First-principles data

K3ScSb2 (Ibam, #72) by r2SCAN+rVV10 => formation energy from the elements -0.77 eV per atom
Y4In3 (R-3) by DFT (r2SCAN) => formation energy from the elements -0.55 eV per atom
La4SnBi2Se (P2/m) by r2SCAN+rVV10 => formation energy from the elements -1.44 eV per atom
Sr3Ag2Au3 (Cmcm, #63) by DFT (r2SCAN) => formation energy from the elements -0.62 eV per atom
Li3Sr2HgSb4 (P-4m2, #115) by r2SCAN+rVV10 => formation energy from the elements -0.81 eV per atom
TlAuHfTe3 (P21/m, #11) by r2SCAN+rVV10 => formation energy from the elements -0.60 eV per atom
MgICl (P21/m, #11) by r2SCAN+rVV10 => formation energy from the elements -1.70 eV per atom
Ca3Au2Zn2P4 (P-3m1, #164) by DFT (r2SCAN) => formation energy from the elements -0.92 eV per atom
RaBiO2Br (Cmcm, #63) by r2SCAN+rVV10 => formation energy from the elements -2.13 eV per atom
SrPdO(PO4) (C2/c, #15) by DFT (r2SCAN) => formation energy from the elements -2.14 eV per atom
Rb2PtBr2Cl4 (I4/mmm, #139) by r2SCAN+rVV10 => formation energy from the elements -1.43 eV per atom
Nb2V2W (Cmcm, #63) by DFT (r2SCAN) => formation energy from the elements 0.00 eV per atom